DFT results

Mg₃S₂Se [Immm, No. 71] by PBEsol+D3(BJ) → computed E_g (direct) 2.326 eV
LiBr [P4₂/mnm, No. 136] by BLYP → total (electronic + ionic) dielectric constant 5.0 [measured: LiBr (Fm-3m): static permittivity = 13.25]
Sr₂SnTe₃Se [Ama2, No. 40] by N12 → computed bandgap energy 1.23 eV
BaNi3 [R-3m], -1% uniaxial strain along [0001] by DFT-PBEsol (remark: without LO-TO splitting) → highest optical phonon frequency at Γ 272 cm⁻¹